Computed values

formula  symmetry  case  theory  remark  result  measured
orthorhombic Pb$_2$S$_6$SnTi  Amm2  -  LAK  -  calculated smallest direct gap 1.807 eV  -
tetragonal CuInPt$_2$  P4/mmm  -  DFT-PBEsol  -  electronic DOS in a window of about ±0.2 eV centered on the Fermi energy 0.270 states/eV per atom; ⟨v$_F$⟩ 5.685 10⁵ m/s  -
tetragonal Ga$_2$PSb  P$\bar{4}$m2  -  DFT-PBEsol  -  min. optical phonon freq. at Γ (imag. as negative) 69.80 1/cm  -
triclinic BPO$_4$ (boron phosphate)  P1  (001) in-plane biaxial strain of -3%, no out-of-plane cell relaxation  PET-MAD-S 1.6 (machine-learned potential)  -  ΔE vs. the undeformed cell 10.45 meV/atom; average in-plane normal stress (+ tensile, − compressive) -6.007 GPa  -
orthorhombic HfO$_8$TaZr$_2$  Amm2  -  DFT-r2SCAN  -  heat of formation -3.42 eV per atom  -
Sc2Hf3C4P  R3m  -  PW91  -  electronic DOS in a window of about ±0.2 eV centered on the Fermi energy 0.268 states/eV per atom  -
TaCoTi  P3m1  -  MACE-MPA-0 (machine-learned potential)  -  elastic tensor component C$_{44}$ 52.82 GPa; Poisson's ratio from the Hill-averaged bulk and shear moduli 0.404; speed of sound (longitudinal, polycrystalline) 4.203 km s⁻¹; shear sound speed (polycrystalline) 1.686 km s⁻¹; Θ$_D$ (elastic) 232.0 K  -
NiZnAl2  P21/m  +1% biaxial strain in the (010) plane  PET-OMat-S (machine-learned potential)  -  ΔE vs. the undeformed cell 1.503 meV/atom; average in-plane normal stress (+ tensile, − compressive) 1.766 GPa  -
trigonal Cd$_2$MgSe$_4$Zn  P3m1  -  DFT-PBEsol  -  orientationally averaged effective hole mass (harmonic average) 0.274 m₀  -
CoNi2Cu3Sn2  Pm  +1.5% uniaxial strain along [100]  DFT-PBEsol  -  maximum first-shell Co–neighbour separation r$_{max}$ 2.864 Å; mean strain normal to the load axis -0.500 %  -
TiTaSi2  P4/mmm  -  DFT-r2SCAN  -  heat of formation -0.28 eV per atom  -
rhombohedral COV$_2$  R$\bar{3}$m  -1% isotropic strain within the (0001) plane  DFT-PBEsol  -  ε$_⊥$ (normal to the (0001) plane) 0.815 %  -
tetragonal NbO$_4$Zr  P4/mmm  +3.6% [110] uniaxial strain, lateral dimensions fixed  DFT-PBE  -  electronic DOS in a window of about ±0.2 eV centered on the Fermi energy 0.771 states/eV per atom; ΔE vs. the undeformed cell 20.54 meV/atom; uniaxial tensile stress (negative in compression) 16.45 GPa  -
WZ aluminum arsenide  -  -  DFT-PBE  -  B$_0$ 67 GPa  AlAs (zincblende, F-43m): bulk modulus 77 GPa
perovskite CdO$_3$V  Pnma  -  DFT-r2SCAN  -  calculated bandgap energy 0.00 eV  -
Mg2CdHg3O6  R3  -1% biaxial strain in the (0001) plane  HSE06+D3(BJ)  doubtful: it includes the strain energy of another functional's geometry  ΔE vs. the undeformed cell -0.222 meV/atom  -